Simulation summary

## amorphous HfO2 surface with an OH density of 6.7 nm⁻², reaction MeSO3H → O3SMe* + H* (by O-H scission; MeSO3H = methanesulfonic acid), 1.19 nm² supercell, gas pressure 10 Pa
transition-state theory on rev-vdW-DF2//r2SCAN+rVV10 results
remark: this method missed its lab check on sticking probabilities; no saddle was found; one patch of a glass that a learned potential made; the product can fall back, so it assumes a further step that takes 1 s
log10 of the net turnover frequency in s⁻¹ at 150 °C, neglecting competing reactions: 4.4
log10 of the net turnover frequency in s⁻¹ at 250 °C, neglecting competing reactions: 2.9
log10 of the net turnover frequency in s⁻¹ at 350 °C, neglecting competing reactions: 0.2
log10 of the net turnover frequency in s⁻¹ at 450 °C, neglecting competing reactions: -1.8

## amorphous Si3N4 film surface with NH2 and NH site densities of 4.3 and 4.3 nm⁻², respectively, reaction N-H* + WF6 → N-WF5* + HF, 1.16 nm² supercell, gas pressure 10 Pa
transition-state theory on optB88-vdW//r2SCAN+rVV10 results
remark: r2SCAN+rVV10 missed its lab check on sticking probabilities; its edge-sharing tetrahedra may be unusually reactive; one patch of a glass that a learned potential made; the adsorbed molecule has a nearly broken bond; the saddle may be that of another motion; the slab has a lower form
log10 of the net turnover frequency in s⁻¹ at 150 °C, neglecting competing reactions: 4.2
log10 of the net turnover frequency in s⁻¹ at 250 °C, neglecting competing reactions: 4.1
log10 of the net turnover frequency in s⁻¹ at 350 °C, neglecting competing reactions: 3.9
log10 of the net turnover frequency in s⁻¹ at 450 °C, neglecting competing reactions: 3.7

## amorphous SiO2 with a methylated surface, used as a model of SiOCH, having 2.8 Si-CH3 and 1.4 OH per square nanometer, reaction C-H* + RuO4 → C-(RuO4·H)* at a full inhibitor layer of HCOOH (bound by HCOOH + OH* → CHO2* + H2O; 1.4 per nm²), 1.45 nm² supercell, gas pressure 10 Pa
transition-state theory on HSE06-D3(BJ)//r2SCAN+rVV10 results
remark: not checked against measurements; one patch of a glass that a learned potential made; the slab may have a lower form; with estimated vibrations
log10 of the net turnover frequency in s⁻¹ at 150 °C, neglecting competing reactions: -7.4
log10 of the net turnover frequency in s⁻¹ at 250 °C, neglecting competing reactions: -6.0
log10 of the net turnover frequency in s⁻¹ at 350 °C, neglecting competing reactions: -5.0

## clean Ru(0001), reaction [C2H3O2]* + Ru(C6H6)(chd) → [C2H3O2]Ru(C6H6)* + chd (Ru(C6H6)(chd) = (benzene)(1,3-cyclohexadiene)ruthenium) at a full inhibitor layer of acetic acid (bound by AcOH → C2H3O2* + ½ H2; 7.6 per nm²), 1.57 nm² supercell, gas pressure 10 Pa
transition-state theory on r2SCAN+rVV10 results
remark: not checked against measurements; from a constrained structure, not a true saddle; the true top may be higher; with estimated vibrations
log10 of the net turnover frequency in s⁻¹ at 150 °C, neglecting competing reactions: -33.0
log10 of the net turnover frequency in s⁻¹ at 250 °C, neglecting competing reactions: -26.5
log10 of the net turnover frequency in s⁻¹ at 350 °C, neglecting competing reactions: -22.2

## clean TiN(100) surface, reaction MoCp2H2 → C10H11Mo* + H* (by C-H scission, with the H going to the surface's N; MoCp2H2 = bis(cyclopentadienyl)dihydridomolybdenum), 1.16 nm² supercell, gas pressure 10 Pa
transition-state theory on r2SCAN+rVV10 results
remark: this method missed its lab check on sticking probabilities; a higher saddle may lie on the way; crowded by its periodic images; the adsorbed molecule has a nearly broken bond; the product can fall back, so it assumes a further step that takes 1 s; with estimated vibrations
log10 of the net turnover frequency in s⁻¹ at 150 °C, neglecting competing reactions: -12.3
log10 of the net turnover frequency in s⁻¹ at 250 °C, neglecting competing reactions: -9.8
log10 of the net turnover frequency in s⁻¹ at 350 °C, neglecting competing reactions: -8.1
log10 of the net turnover frequency in s⁻¹ at 450 °C, neglecting competing reactions: -6.9

## model ruthenium native oxide, disordered RuO2 on Ru(0001), OH density 3.8 per nm², reaction O-H* + HfCl4 → O-HfCl3* + HCl at a full inhibitor layer of acetylacetone (enol) (bound by Hacac + OH* → C5H7O2* + H2O; 2.5 per nm²), 1.57 nm² supercell, gas pressure 10 Pa
transition-state theory on r2SCAN+rVV10 results
remark: not checked against measurements; from a constrained structure, not a true saddle; one patch of a glass that a learned potential made; the true top may be higher; with estimated vibrations
log10 of the net turnover frequency in s⁻¹ at 150 °C, neglecting competing reactions: 4.0
log10 of the net turnover frequency in s⁻¹ at 250 °C, neglecting competing reactions: 4.1
log10 of the net turnover frequency in s⁻¹ at 350 °C, neglecting competing reactions: 4.1

## bare W(110), reaction Ru(tmm)(CO)3 → C7H5O3Ru* + H* (by C-H scission; Ru(tmm)(CO)3 = tricarbonyl(trimethylenemethane)ruthenium) at a full inhibitor layer of butylphosphonic acid (bound by BuPO3H2 → PC4H10O3* + ½ H2; 5.4 per nm²), less one molecule per cell,, 1.48 nm² cell, gas at 10 Pa
transition-state theory on r2SCAN+rVV10 results
remark: not checked against measurements; an unconfirmed saddle; assumes that the H is carried off; the reference layer relaxed to a lower form; with estimated vibrations
log10 of the net turnover frequency in s⁻¹ at 150 °C, neglecting competing reactions: -17.0
log10 of the net turnover frequency in s⁻¹ at 250 °C, neglecting competing reactions: -14.4
log10 of the net turnover frequency in s⁻¹ at 350 °C, neglecting competing reactions: -12.6

## hydroxylated m-ZrO2(-111), bridging OH coverage 4.5 nm⁻², reaction MoCl5 → MoCl4* + Cl* at a full inhibitor layer of aniline (bound by aniline + OH* → C6H6N* + H2O; 2.3 per nm²), less one molecule per cell,, 1.33 nm² supercell, gas pressure 10 Pa
transition-state theory on r2SCAN+rVV10 results
remark: not checked against measurements; the product can fall back, so it assumes a further step that takes 1 s; with estimated vibrations
log10 of the net turnover frequency in s⁻¹ at 250 °C, neglecting competing reactions: -0.9
log10 of the net turnover frequency in s⁻¹ at 400 °C, neglecting competing reactions: -0.7
log10 of the net turnover frequency in s⁻¹ at 550 °C, neglecting competing reactions: -0.6

## clean Mo(110), reaction [C4H10N]* + MoCl5 → Cl* + [C4H10N]MoCl4 at a full inhibitor layer of butylamine (bound by BuNH2 → C4H10N* + ½ H2; 5.9 per nm²), 1.54 nm² supercell, gas pressure 10 Pa
transition-state theory on r2SCAN+rVV10 results
remark: not checked against measurements; each molecule is taken to wait as the bound ion; from a constrained structure, not a true saddle; the adsorbed precursor is ionized, so this holds only at about one per cell; the top may be a constrained point on the way into the layer; with estimated vibrations
log10 of the net turnover frequency in s⁻¹ at 250 °C, neglecting competing reactions: -5.8
log10 of the net turnover frequency in s⁻¹ at 400 °C, neglecting competing reactions: -3.1
log10 of the net turnover frequency in s⁻¹ at 550 °C, neglecting competing reactions: -2.6

## clean Cu(111), reaction [C5HF6O2]* + HfCp(NMe2)3 → NMe2* + [C5HF6O2]Hf(C5H5)(NMe2)2* (HfCp(NMe2)3 = (cyclopentadienyl)tris(dimethylamido)hafnium) at a full inhibitor layer of hexafluoroacetylacetone (enol) (bound by Hhfac → C5HO2F6* + ½ H2; 2.7 per nm²), 1.48 nm² supercell, gas pressure 10 Pa
transition-state theory on optB88-vdW//r2SCAN+rVV10 results
remark: not checked against measurements; from a constrained structure, not a true saddle; the final products' energy is unknown; with estimated vibrations
log10 of the net turnover frequency in s⁻¹ at 150 °C, neglecting competing reactions: -16.5
log10 of the net turnover frequency in s⁻¹ at 250 °C, neglecting competing reactions: -13.8
log10 of the net turnover frequency in s⁻¹ at 350 °C, neglecting competing reactions: -12.0

## clean Pt(111), reaction [C5H14NSi]* + HfCl4 → Cl* + [C5H14NSi]HfCl3* at a full inhibitor layer of (dimethylamino)trimethylsilane (bound by SiMe3(NMe2) → SiC5H14N* + ½ H2; 1.8 per nm²), 1.67 nm² supercell, gas pressure 10 Pa
transition-state theory on r2SCAN+rVV10 results
remark: not checked against measurements; from a constrained structure, not a true saddle; the product can fall back, so it assumes a further step that takes 1 s; the top may be a constrained point on the way into the layer; with estimated vibrations
log10 of the net turnover frequency in s⁻¹ at 150 °C, neglecting competing reactions: 0.1
log10 of the net turnover frequency in s⁻¹ at 250 °C, neglecting competing reactions: -2.2
log10 of the net turnover frequency in s⁻¹ at 350 °C, neglecting competing reactions: -3.8

## amorphous Al2O3 with 7.2 OH per nm², reaction O-H* + MoCl5 → O-MoCl4* + HCl at a full inhibitor layer of aniline (bound by aniline + OH* → C6H6N* + H2O; 4.5 per nm²), 1.11 nm² cell, gas at 10 Pa
transition-state theory on optB88-vdW//r2SCAN+rVV10 results
remark: not checked against measurements; from a constrained structure, not a true saddle; one patch of a glass that a learned potential made; the final products' energy is unknown; the slab has a lower form; with estimated vibrations
log10 of the net turnover frequency in s⁻¹ at 250 °C, neglecting competing reactions: -37.6
log10 of the net turnover frequency in s⁻¹ at 400 °C, neglecting competing reactions: -29.8
log10 of the net turnover frequency in s⁻¹ at 550 °C, neglecting competing reactions: -24.7

## silicon (100) surface, 2×1 dimer reconstruction, with one hydrogen atom on each dimer atom, reaction Si-H* + Hf(MeCp)2Me(OMe) → Si-Hf(MeCp)2(OMe)* + CH4 (Hf(MeCp)2Me(OMe) = methoxo(methyl)bis(methylcyclopentadienyl)hafnium), 1.18 nm² supercell, gas pressure 10 Pa
transition-state theory on optB88-vdW//r2SCAN+rVV10 results
remark: r2SCAN+rVV10 missed its lab check on sticking probabilities; with estimated vibrations
log10 of the net turnover frequency in s⁻¹ at 150 °C, neglecting competing reactions: -8.6
log10 of the net turnover frequency in s⁻¹ at 250 °C, neglecting competing reactions: -7.3
log10 of the net turnover frequency in s⁻¹ at 350 °C, neglecting competing reactions: -6.3
log10 of the net turnover frequency in s⁻¹ at 450 °C, neglecting competing reactions: -5.7